First-principles data

Co2Ni (space group I4/mmm); DFT-PBEsol; net magnetic moment μ 1.3 μ_B/atom
Fe2Co3Pd2 (space group C2/m); HISS (remark: doubtful: it relaxed to a cell whose proportions differ from the given one's by over 8%); net magnetic moment μ 1.9 μ_B/atom